{"formula": "m-lanthanum orthovanadate", "xc": "r²SCAN+rVV10", "remark": "the highest of several in any direction", "Γ-point LO phonon wavenumber [cm^-1]": 949}
{"formula": "wurtzite cadmium monosulfide", "xc": "RPBE", "remark": "the highest of several in any direction", "Γ-point LO phonon wavenumber [cm^-1]": 270, "experiment": "zone-centre LO phonon 306 cm⁻¹ (wurtzite)"}
{"formula": "trigonal rubidium iron molybdate (RbFeMo₂O₈)", "sg": "#164", "xc": "GGA-PBE", "remark": "the highest of several in any direction", "Γ-point LO phonon wavenumber [cm^-1]": 933}
{"formula": "orthorhombic aluminium tungstate (Al₂W₃O₁₂)", "sg": "#60", "xc": "PBE0", "remark": "the highest of several in any direction", "Γ-point LO phonon wavenumber [cm^-1]": 1076}
{"formula": "monoclinic GdK₃F₆", "sg": "#14", "xc": "r²SCAN+rVV10", "remark": "the highest of several in any direction; with HSE06's ε∞", "Γ-point LO phonon wavenumber [cm^-1]": 448}
{"formula": "zircon-type scandium(III) phosphate", "sg": "#141", "xc": "PBE+D3", "remark": "the highest of several in any direction", "Γ-point LO phonon wavenumber [cm^-1]": 1168}
{"formula": "scheelite SrWO4", "sg": "I41/a", "xc": "r²SCAN", "remark": "the highest of several in any direction", "Γ-point LO phonon wavenumber [cm^-1]": 914}
{"formula": "2H-SnS2", "sg": "P-3m1", "xc": "r²SCAN+D3", "remark": "the highest of several in any direction", "Γ-point LO phonon wavenumber [cm^-1]": 360}
{"formula": "geikielite (magnesium titanium trioxide)", "xc": "HSE06+D3", "remark": "the highest of several in any direction", "Γ-point LO phonon wavenumber [cm^-1]": 849}
{"formula": "cubic double perovskite barium magnesium tungstate", "xc": "r²SCAN+D3", "remark": "the highest of several", "Γ-point LO phonon wavenumber [cm^-1]": 711}
{"formula": "rock-salt europium sulphide", "sg": "#225", "xc": "RPBE", "remark": "the same as its TO mode, since it is a metal in this method", "Γ-point LO phonon wavenumber [cm^-1]": 175, "experiment": "zone-centre LO phonon 266 cm⁻¹ (300 K)"}
{"formula": "alpha-molybdic anhydride", "xc": "PBE0", "remark": "it relaxed far from the starting structure; the highest of several in any direction", "Γ-point LO phonon wavenumber [cm^-1]": 1105}